crystal & symmetry & case & measured & functional & remark & result \\
\hline
Co$_8$Ga intermetallic & I4/mmm & - & - & PBEsol & - & magnetic moment 1.27 μB per atom \\
Hf3SnS5Se3 & P3m1 & - & - & HSE03 & - & theoretical band gap 1.02 eV \\
PbCs$_2$Cl$_5$Br & I4mm & - & - & LDA & - & theoretical smallest direct gap 0.891 eV \\
ZrTi$_2$N$_3$ (zirconium titanium nitride) & I4/mmm & - & - & BLYP & - & density of states within about 0.2 eV of the Fermi level 0.422 states/eV per atom \\
Sr2GeO4 & I4/mmm & - & - & PBEsol & - & shear modulus (Hill average) 77.30 GPa; Young's modulus (Hill average) 193.3 GPa; Poisson's ratio (Hill average) 0.250; longitudinal speed of sound in a polycrystal 6.369 km/s; transverse speed of sound in a polycrystal 3.675 km/s; elastic Debye temperature 517.6 K \\
Au$_2$Sr$_2$PAs & P-6m2 & uniaxial [11-20] strain of -1.2% & - & GAM & - & volume 25.2 Å³ per atom \\
VC (vanadium carbide) & P6$_3$/mmc & starting prototype: wurtzite & VC (cubic face-centered, Fm-3m): formation enthalpy -24.1 kcal/mol, or -0.523 eV/atom & MS1 & - & formation energy -0.31 eV per atom \\
Ba$_2$ZnF$_6$ (barium zinc fluoride) & I4/mmm & - & - & DD-r2SCANH & - & theoretical smallest direct gap 10.69 eV; median energy of the optical transitions 18.61 eV \\
Ca$_8$CoNi$_3$ intermetallic & Pm & - & - & r2SCAN & - & volume 29.6 Å³ per atom \\
PbSnSi$_6$C$_4$Ge$_4$ & Amm2 & - & - & r2SCAN & - & density of states within about 0.4 eV of the Fermi level 0.228 states/eV per atom \\
GeMg$_4$O$_5$ & I4/mmm & at 5 GPa & - & PBEsol & doubtful & reflectance at 589 nm 15.15 %; extinction coefficient at 589 nm 0.483 \\
Sr2Ag2MnO2Se2 & I4/mmm & - & - & PBEsol & - & density of states within about 0.2 eV of the Fermi level 0.232 states/eV per atom; spin polarisation near the Fermi level -60.26 %; shear modulus (Hill average) 35.96 GPa; Young's modulus (Hill average) 92.80 GPa; elastic constant C11 131.2 GPa; elastic constant C12 58.75 GPa \\